C2SiW (P6_3mc), (11-20) slab, 7.7 Å film / r2SCAN+SOC (remark: doubtful: it includes the strain energy of another functional's geometry) / surface energy: 2.1 J/m2
CaClF (P6_3/mmc), (11-20) slab, 5.9 Å film / PBE+D3(BJ) / electron affinity: 1.9 eV
GeS2Sb2Te2 (R3m), ultrathin sheet, 1 layer / LDA (VWN) / calculated smallest direct gap: 0.251 eV
B4P3Sb (P-43m), neutral V(P) defect, 32-atom cell, from the pure elements / MS2 (remark: doubtful: it includes the strain energy of another functional's geometry) / defect formation energy: 5.7 eV
BrClN2Zr2, ultrathin sheet / r²SCAN (remark: doubtful) / ionization energy: 6.9 eV
Rh2S3 (R-3c) / HSEsol / calculated smallest direct gap: 1.395 eV; vs experiment: Rh2S3 (orthorhombic, Pbcn): band gap 0.8 eV (thermal gap)
Al4P3Sb (R3m), (11-20) slab, 8.0 Å film / PET-OMAD-S (machine-learned potential) / surface energy: 0.8 J/m2
AuMg3 (P6_3/mmc), (0001) slab, 12.7 Å film / PBEsol (remark: doubtful) / density of states within about 0.2 eV of the Fermi level: 0.316 states/eV per atom
KAg2SbS4 (I-42m), Cd substituting for Ag, 1 in 8 / PBE / lattice constant a: 6.801 Å / lattice constant c: 9.308 Å / mean distance from the doped site to its 4 nearest neighbours: 2.609 Å / change in volume per atom: 1.285 %
LaSe, (001) thin film, about 9 Å thick, with Lu for the outermost La / WC / density of states within about 0.2 eV of the Fermi level: 0.446 states/eV per atom
MoO4Si (Cmmm), (100) slab, 6.3 Å film / PBE / surface energy: 0.8 J/m2
delta-NW, (11-20) slab, 8.5 Å film / r²SCAN / work function: 4.5 eV; vs experiment: NW (phase not stated): work function 5 eV (capacitor top electrode material)